Computed values

Q: What does r2SCAN+rVV10 give for the ligand transfer Cl* + Hacac → acac* + HCl, which hands acac to a top Ga atom (originally bonded to 3 N and 2 Cl) on GaN(0001), with three Cl for every four top Ga atoms (1.05 nm² cell) (remark: other bonds change too; the polar slab has an unscreened field)?
A: The O-Ga separation at the saddle point (bond formed in the reaction) is 1.91 angstrom, the H-Cl separation at the saddle point (bond formed in the reaction) is 1.35 angstrom, the r(H-O) at the TS, bond broken is 1.74 angstrom, the r(Cl-Ga) at the TS, bond broken is 2.34 angstrom and the lower limit of the imaginary vibrational frequency at the transition state is 575 cm-1.

Q: What does optB86b-vdW on r2SCAN geometries give for gold on the nitrogen site in Ta₅N₆ (P6₃/mcm, No. 193) (remark: not checked against measurements)?
A: The solution energy of Au relative to bulk Au and N2 is 5.28 eV.

Q: What does HSE06//r2SCAN+rVV10 give for the removal of one surface atom as CH4(g) on 4H-SiC(0001):H (one H per top Si atom) following adsorption of 12.2 H per square nanometre (0.98 nm^2 surface supercell) (remark: not checked against measurements; a rebuilt layer, which a real surface needn't reach; an upper bound; on the hexagonally stacked one of this polytype's two terraces)?
A: The lowest removal energy found among the sites, with any ligands supplied by the surface is 1.60 eV.

Task: estimate the r2SCAN+rVV10 result for a free-standing (-111) slab of monoclinic (P21/c) Hf0.5Zr0.5O2 with 6 cation layers (Hf and Zr in alternate planes, with 2 H2O taken up on each face, doped with 2 Y for Hf and 1 O vacancy per 44 Å² cell, dopants in the middle layers) (remark: not checked against measurements).
Answer: ECN_av(Y) 6.4, ⟨d_bond⟩ of Y 2.259 angstrom, average q_Bader(Y) 2.24 e, smallest yttrium–yttrium spacing 4.01 angstrom, d_min(Y–V_O) 2.13 angstrom and mean change of the bond vectors well away from the dopants 0.06 angstrom

Q: What does r2SCAN give for Fe on Ti's site in anatase TiO2 (I41/amd) (net spin 3 μB at charge +1 and 4 μB at charge 0) (remark: the same atoms are lower as another defect; from an extrapolated curve; such barriers missed their lab check, and real ones can be far lower)?
A: The classical barrier to electron trapping by the defect in charge state +1, from configuration-coordinate curves is 0.11 eV.

Task: estimate the HSE06-D3(BJ)//r2SCAN+rVV10 result for the reaction Al* + 3 F* + 2 iPrOH(g) → Al vacancy + AlF(OiPr)2(g) + 2 HF(g) at a top Al atom (originally bonded to 3 F and 3 O) on fluorinated α-Al2O3(0001) with 10.2×10¹⁴ F/cm² (with surface reconstruction, 1.37 nm² surface cell) (remark: r2SCAN+rVV10 missed its lab check on which materials etch; the surface has many rebuilt forms, and lower ones may exist).
Answer: overall reaction energy, normalized per atom removed 5.45 eV

Q: What does r2SCAN on r2SCAN+rVV10 geometries give for a C atom (bonded to 3 H and N; C-N 1.47 Å; one of 9 alike) of intact adsorbed Ta(NMe2)5 on bare monoclinic ZrO2(-111) (coverage 0.75 per nm²) (remark: partly dissociated, with a bond stretched by over 18%)?
A: The ground-state partial charge on C from Bader analysis is 0.36 e, the Bader charge on C in the core-hole state, including the charge of the hole is -0.78 e, the number of electrons gained by the adsorbate on core-hole formation from Bader analysis, which overestimates the charge transfer is 0.14 and the difference between the highest and lowest initial-state C 1s shifts of like atoms is 0.61 eV.

Task: estimate the r2SCAN on r2SCAN+rVV10 geometries result for an N atom (bonded to 2 H and N, and to Hf of the surface; donating an H bond to F; one of 2 alike) of intact adsorbed N2H4 on fluorinated monoclinic HfO2(-111), with 18.3 F per nm² (coverage 0.76 per nm²) (remark: the surface is metastable, as it has a lower form; a bond of the surface opens).
Answer: ground-state partial charge on N from Bader analysis -0.89 e, Bader charge on N in the core-hole state, including the charge of the hole -0.96 e and number of electrons gained by the adsorbate on core-hole formation from Bader analysis, which overestimates the charge transfer 0.23